DFT results

PBEsol gives a neutral Li interstitial in Cd2BiAsO6 [Cmc21] (40-atom cell, from the pure elements) an energy of formation of -0.7 eV. OFR2 predicts that zinc tantalate [P4<sub>2</sub>/mnm] has a computed band-gap energy of 3.0 eV. When ZnTa2O6 (Pbcn) is measured, the band gap is 4.36 eV. PBEsol predicts that CaLaZnIn [F-43m] has an electronic density of states near the Fermi level (within about 0.4 eV) of 0.620 states/eV per atom. HSE06 gives the Hg<sub>2</sub>ZnTe<sub>3</sub> (11-20) surface [P3m1] (9.0 Å film) an ionization potential of 5.5 eV. LDA gives the Cs<sub>2</sub>AgNbS<sub>4</sub> (010) surface [Fddd] (7.0 Å film) (remark: doubtful: it includes the strain energy of another functional's geometry) an E<sub>surf</sub> of 0.2 J/m^2. LDA predicts that the Zr<sub>2</sub>ZnAl (010) surface [Amm2] (8.4 Å film) has a vacuum work function of 3.6 eV. r2SCAN gives the (110) surface of Ir3CuAl4 [P4/mmm] (10.5 Å film) a computed band-gap energy of 0.0 eV. LDA predicts that the (100) surface of BaHfWN4 [P21/m] (10.8 Å film) has an E<sub>vac</sub> − E<sub>CBM</sub> of 3.4 eV. PBEsol predicts that Fe2NiAs [I4/mmm] has a computed band-gap energy of 0.0 eV. r2SCAN+SOC predicts that Sn replacing Zn (8-fold site) in BaMg<sub>6</sub>Zn<sub>4</sub> [P-6m2] (1 in 12) has an electronic density of states near the Fermi level (within about 0.4 eV) of 0.357 states/eV per atom. r2SCAN predicts that MgFe6Ge4 [R-3m] has a computed band-gap energy of 0.0 eV. PET-OMat-S (machine-learned potential) predicts that the MnFe<sub>3</sub>Co<sub>2</sub> (100) surface [Cmmm] (7.9 Å film) has an E<sub>surf</sub> of 2.5 J/m^2. MACE-MPA-0 (machine-learned potential) gives ordered SrPbSi<sub>0.5</sub>Ge<sub>0.5</sub> [Pmn2<sub>1</sub>] an E<sub>form</sub> of -0.3 eV/atom. MACE-MPA-0 (machine-learned potential) predicts that the FeRh<sub>2</sub>Ge (100) surface [I4/mmm] (4.0 Å film) has an E<sub>surf</sub> of 1.6 J/m^2. r2SCAN predicts that a neutral Ga vacancy in Ti<sub>3</sub>GaN<sub>2</sub> [P6<sub>3</sub>/mmc] (48-atom cell) has an electronic density of states near the Fermi level (within about 0.4 eV) of 0.532 states/eV per atom. rev-vdW-DF2 gives a sheet of AuGaBrI3 [P1] (2 layers) (remark: doubtful) an ionization potential of 6.5 eV.